Simulation summary

With r2SCAN, we obtain for trigonal Ti<sub>2</sub>WC<sub>2</sub>N (P-3m1, trigonal) a formation enthalpy of -0.98 eV per atom.